r2SCAN, quasi-harmonic to first order gives AgCuAl₂S₄ in I4̄ a r²SCAN linear thermal expansion coefficient α_c at room temperature of 0.3 ×10⁻⁶ K⁻¹.